DFT results

At the r2SCAN+rVV10 level, a t-HfO2 (101) slab in vacuum (P42/nmc, 2 cation layers) (both surfaces with 4 × (2 F in place of one O) per 45 Å² cell each, indexed to a 3.6 Å × 3.6 Å × 5.2 Å cell) (remark: not checked against measurements; the film left that phase as it relaxed, and what it became depends on the search; the phase may yet survive in DFT) shows a layer-averaged cation Bader charge (cation layer 1 from the surface, mean of top and bottom) of 2.74 e.
According to r2SCAN+rVV10, a slab model of the orthorhombic Pca21 Hf0.5Zr0.5O2 (111) surface (free-standing, 5 cation layers) (polar along c, Hf and Zr ordered in alternate layers, after adsorption of 3 NH3 on each face of the 45 Å² cell) (remark: not checked against measurements) has an average cation Bader charge in cation layer 1 (counted from the positive polar surface) of 2.64 e, an average cation Bader charge in cation layer 2 (counted from the positive polar surface) of 2.67 e, an average cation Bader charge in cation layer 3 (counted from the positive polar surface) of 2.67 e, an average cation Bader charge in cation layer 4 (counted from the positive polar surface) of 2.67 e and an average cation Bader charge in cation layer 5 (counted from the positive polar surface) of 2.65 e.